Simulation summary

| Formula | System | Functional | d(Ge–N) at the TS (bond formed) [angstrom] | d(H–In) at the TS (bond formed) [angstrom] | Transition-state interatomic distance of the Ge–H bond broken in the reaction [angstrom] | Lower bound on the imaginary frequency of the transition state [cm^-1] |
|---|---|---|---|---|---|---|
| unpassivated clean InN(11-20) surface | reaction GeH4(g) → GeH3* + H* (dissociative adsorption; GeH3 goes to the N atom and H to the In atom) at two bonded surface atoms (bare In and bare N), surface supercell of 1.40 nm² | r2SCAN+rVV10 | 2.05 | 2.12 | 1.71 | 227 |